Simulation summary

| formula | system | functional | remark | result |
|---|---|---|---|---|
| H diffusion along the coincidence interface of Ir(111) with N-terminated WC-type TaN(0001) | periodic interface cell with 16:13 surface cells, 13.9° between the lattices, TaN strain 2.7% × 2.7% | RPBE | the same calculation in r2SCAN missed its lab check; an idealized interface | activation energy Q for diffusion parallel to [-101], incl. any defect formation 1.29 eV; activation energy Q for diffusion parallel to [1-21], incl. any defect formation 1.29 eV; activation energy in the easiest direction minus the bulk value 0.98 eV; activation enthalpy of s·δ·Dgb relative to volume diffusion, lowest-energy direction -0.62 eV |
| N diffusion along the coincidence interface of Mo(110) with Ti-terminated TiN(111) | matched at 14:13 surface cells, rotated by 0.8°, TiN strained by 0.2% and -2.7% | r²SCAN | this method missed its lab check; an idealized interface | activation energy Q for diffusion parallel to [-111], incl. any defect formation 2.24 eV; activation energy Q for diffusion parallel to [1-12], incl. any defect formation 2.24 eV; activation energy in the easiest direction minus the bulk value 1.45 eV; activation enthalpy of s·δ·Dgb relative to volume diffusion, lowest-energy direction -1.41 eV |
| B diffusion along the Σ3 (112)[1-10] symmetric tilt grain boundary in fcc Ir | - | r²SCAN | this method missed its lab check | activation energy Q for diffusion parallel to [1-10], incl. any defect formation 1.07 eV; activation energy Q for diffusion parallel to [11-1], incl. any defect formation 3.59 eV; activation energy in the easiest direction minus the bulk value -1.33 eV; activation enthalpy of s·δ·Dgb relative to volume diffusion, lowest-energy direction -2.92 eV |
| S diffusion along the coincidence interface of Rh(111) with Si-terminated 3C-SiC(111) | matched at 4:3 surface cells, rotated by 30°, SiC strained by 0.7% and 0.7% | RPBE | the same calculation in r2SCAN missed its lab check; an idealized interface | activation energy Q for diffusion parallel to [-101], incl. any defect formation 1.75 eV; activation energy Q for diffusion parallel to [1-21], incl. any defect formation 1.75 eV; activation energy in the easiest direction minus the bulk value -0.33 eV; activation enthalpy of s·δ·Dgb relative to volume diffusion, lowest-energy direction -0.96 eV |
| C diffusion along the Σ19 (116)[1-10] symmetric tilt grain boundary in bcc Mo | - | r²SCAN | this method missed its lab check | activation energy Q for diffusion parallel to [1-10], incl. any defect formation 1.04 eV; activation energy Q for diffusion parallel to [33-1], incl. any defect formation 3.42 eV; activation energy in the easiest direction minus the bulk value -0.28 eV; activation enthalpy of s·δ·Dgb relative to volume diffusion, lowest-energy direction -2.78 eV |
| lateral Ge diffusion within the coincidence-lattice interface of Cu(111) on Ti-terminated TiN(111) | periodic interface cell with 4:3 surface cells, 30° between the lattices, TiN strain -2.4% × -2.4% | GGA-PBEsol | the same calculation in r2SCAN missed its lab check; an idealized interface | activation energy Q for diffusion parallel to [-101], incl. any defect formation 1.53 eV; activation energy Q for diffusion parallel to [1-21], incl. any defect formation 1.53 eV |
| Al diffusion along the (11-21)[1-100] symmetric tilt grain boundary in hcp Ru | - | GGA-PBEsol | the same calculation in r2SCAN missed its lab check | activation energy Q for diffusion parallel to [1-100], incl. any defect formation 3.40 eV; activation energy Q for diffusion parallel to [11-2-6], incl. any defect formation 3.40 eV; activation energy in the easiest direction minus the bulk value -1.64 eV; activation enthalpy of s·δ·Dgb relative to volume diffusion, lowest-energy direction -2.24 eV |
| Ag interface diffusion at the Cu(111) ∥ Ru(0001) CSL interface | heterointerface cell of 13:12 surface cells at 16.1°, Ru lattice strained to fit by -2.7% and -2.7% | GGA-PBEsol | the same calculation in r2SCAN missed its lab check; an idealized interface | activation energy Q for diffusion parallel to [-101], incl. any defect formation 1.67 eV; activation energy Q for diffusion parallel to [1-21], incl. any defect formation 1.67 eV; activation energy in the easiest direction minus the bulk value -0.25 eV; activation enthalpy of s·δ·Dgb relative to volume diffusion, lowest-energy direction -0.29 eV |
| Mg diffusion along the Σ9 (221)[1-10] symmetric tilt grain boundary in fcc Al | - | GGA-PBEsol | the same calculation in r2SCAN missed its lab check | activation energy Q for diffusion parallel to [11-4], incl. any defect formation 0.96 eV |
| lateral S diffusion within the coincidence-lattice interface of Ir(111) on Ti-terminated TiN(111) | periodic interface cell with 16:13 surface cells, 13.9° between the lattices, TiN strain 0.8% × 0.8% | r²SCAN | this method missed its lab check; an idealized interface | activation energy Q for diffusion parallel to [-101], incl. any defect formation 3.35 eV; activation energy Q for diffusion parallel to [1-21], incl. any defect formation 3.35 eV; activation energy in the easiest direction minus the bulk value 0.64 eV; activation enthalpy of s·δ·Dgb relative to volume diffusion, lowest-energy direction -0.71 eV |
| Ta self-diffusion along the Σ7 (321)[-111] symmetric tilt grain boundary in bcc Ta | - | RPBE | the same calculation in r2SCAN missed its lab check | activation energy Q for diffusion parallel to [1-45], incl. any defect formation 2.48 eV |
| Re diffusion along the coincidence interface of Mo(110) with β-Si3N4(0001) | periodic interface cell with 15:2 surface cells, 19.5° between the lattices, Si3N4 strain 3.6% × 1.5% | RPBE | the same calculation in r2SCAN missed its lab check; an idealized interface | activation energy Q for diffusion parallel to [-111], incl. any defect formation 3.68 eV; activation energy Q for diffusion parallel to [1-12], incl. any defect formation 3.68 eV; activation energy in the easiest direction minus the bulk value -0.37 eV; activation enthalpy of s·δ·Dgb relative to volume diffusion, lowest-energy direction -0.80 eV |
| boron diffusion along the Σ5 (310)[001] symmetric tilt grain boundary in fcc rhodium | - | GGA-PBEsol | the same calculation in r2SCAN missed its lab check | activation energy Q for diffusion parallel to [001], incl. any defect formation 1.29 eV; activation energy Q for diffusion parallel to [1-30], incl. any defect formation 1.13 eV; activation energy in the easiest direction minus the bulk value -1.18 eV; activation enthalpy of s·δ·Dgb relative to volume diffusion, lowest-energy direction -2.46 eV |
| B diffusion along the W(110)/N-terminated TiN(111) coincidence interface | periodic interface cell with 14:13 surface cells, 0.8° between the lattices, TiN strain 0.8% × -2.2% | GGA-PBEsol | the same calculation in r2SCAN missed its lab check; an idealized interface | activation energy Q for diffusion parallel to [-111], incl. any defect formation 2.73 eV; activation energy Q for diffusion parallel to [1-12], incl. any defect formation 2.73 eV; activation energy in the easiest direction minus the bulk value 1.13 eV; activation enthalpy of s·δ·Dgb relative to volume diffusion, lowest-energy direction -0.80 eV |
| Ta diffusion along the coincidence interface of Ru(0001) with Si-terminated 3C-SiC(111) | periodic interface cell with 4:3 surface cells, 30° between the lattices, SiC strain 1.4% × 1.4% | r²SCAN | this method missed its lab check; an idealized interface | activation energy Q for diffusion parallel to [2-1-10], incl. any defect formation 4.74 eV; activation energy Q for diffusion parallel to [01-10], incl. any defect formation 4.74 eV; activation energy in the easiest direction minus the bulk value -0.35 eV; activation enthalpy of s·δ·Dgb relative to volume diffusion, lowest-energy direction -1.26 eV |
| Co transport along the Σ7 symmetric tilt grain boundary of fcc Cu (boundary plane (321), tilt axis [-111]) | - | GGA-PBEsol | the same calculation in r2SCAN missed its lab check | activation energy Q for diffusion parallel to [-111], incl. any defect formation 1.26 eV; activation energy Q for diffusion parallel to [1-45], incl. any defect formation 1.26 eV; activation energy in the easiest direction minus the bulk value -1.10 eV; activation enthalpy of s·δ·Dgb relative to volume diffusion, lowest-energy direction -1.10 eV |
| C diffusion along the coincidence interface of Cu(111) with two sheets of 2H-MoS2 | periodic interface cell with 19:12 surface cells, 6.6° between the lattices, MoS2 strain -0.2% × -0.2% | r2SCAN+rVV10 | the same calculation in r2SCAN missed its lab check; an idealized interface | activation energy Q for diffusion parallel to [-101], incl. any defect formation 0.97 eV; activation energy Q for diffusion parallel to [1-21], incl. any defect formation 0.97 eV; activation energy in the easiest direction minus the bulk value -0.22 eV; activation enthalpy of s·δ·Dgb relative to volume diffusion, lowest-energy direction -0.45 eV |
| B diffusion along the coincidence interface of Rh(111) with bcc Ta(110) | heterointerface cell of 6:5 surface cells at 19.5°, Ta lattice strained to fit by -0.4% and -2.4% | r²SCAN | this method missed its lab check; an idealized interface | activation energy Q for diffusion parallel to [-101], incl. any defect formation 1.68 eV; activation energy Q for diffusion parallel to [1-21], incl. any defect formation 1.74 eV; activation energy in the easiest direction minus the bulk value -0.49 eV; activation enthalpy of s·δ·Dgb relative to volume diffusion, lowest-energy direction -0.74 eV |
| Zn diffusion along the coincidence interface of Cu(111) with Si-terminated 3C-SiC(111) | matched at 13:9 surface cells, rotated by 13.9°, SiC strained by -1.4% and -1.4% | r²SCAN | this method missed its lab check; an idealized interface | activation energy Q for diffusion parallel to [-101], incl. any defect formation 1.61 eV; activation energy Q for diffusion parallel to [1-21], incl. any defect formation 1.61 eV; activation energy in the easiest direction minus the bulk value -0.30 eV; activation enthalpy of s·δ·Dgb relative to volume diffusion, lowest-energy direction -0.29 eV |
| N diffusion along the coincidence interface of Cu(111) with bcc Ta(110) | heterointerface cell of 14:10 surface cells at 10.2°, Ta lattice strained to fit by 3.1% and -2.7% | GGA-PBEsol | the same calculation in r2SCAN missed its lab check; an idealized interface; the defect probably lies lower away from the interface | activation energy Q for diffusion parallel to [-101], incl. any defect formation 1.47 eV; activation energy Q for diffusion parallel to [1-21], incl. any defect formation 1.47 eV; activation energy in the easiest direction minus the bulk value 0.39 eV; activation enthalpy of s·δ·Dgb relative to volume diffusion, lowest-energy direction -4.04 eV |
| boundary diffusion of Ti along the commensurate (coincidence) Ir(111)/3C-SiC(111) interface, Si termination | periodic interface cell with 4:3 surface cells, 30° between the lattices, SiC strain 1.9% × 1.9% | GGA-PBEsol | the same calculation in r2SCAN missed its lab check; an idealized interface | activation energy Q for diffusion parallel to [-101], incl. any defect formation 4.36 eV; activation energy Q for diffusion parallel to [1-21], incl. any defect formation 4.36 eV; activation energy in the easiest direction minus the bulk value -0.44 eV; activation enthalpy of s·δ·Dgb relative to volume diffusion, lowest-energy direction -0.68 eV |
| W diffusion along the coincidence interface of Ru(0001) with bcc Ta(110) | heterointerface cell of 6:5 surface cells at 19.5°, Ta lattice strained to fit by 0.2% and -1.8% | r²SCAN | this method missed its lab check; an idealized interface; metastable, as the host can rebuild around the defect | activation energy Q for diffusion parallel to [2-1-10], incl. any defect formation 4.04 eV; activation energy Q for diffusion parallel to [01-10], incl. any defect formation 4.26 eV; activation energy in the easiest direction minus the bulk value -1.23 eV; activation enthalpy of s·δ·Dgb relative to volume diffusion, lowest-energy direction -1.33 eV |
| N diffusion along the coincidence interface of Ru(0001) with N-terminated wurtzite AlN(000-1) | periodic interface cell with 4:3 surface cells, 30° between the lattices, AlN strain 0.5% × 0.5% | GGA-PBEsol | the same calculation in r2SCAN missed its lab check; an idealized interface | activation energy Q for diffusion parallel to [2-1-10], incl. any defect formation 1.35 eV; activation energy Q for diffusion parallel to [01-10], incl. any defect formation 1.35 eV; activation energy in the easiest direction minus the bulk value 0.28 eV; activation enthalpy of s·δ·Dgb relative to volume diffusion, lowest-energy direction -0.32 eV |
| diffusion of Ti atoms along the Σ5 (210) symmetric tilt grain boundary ([001] tilt axis) in bcc W | - | GGA-PBEsol | the same calculation in r2SCAN missed its lab check | activation energy Q for diffusion parallel to [001], incl. any defect formation 2.95 eV; activation energy Q for diffusion parallel to [1-20], incl. any defect formation 4.05 eV |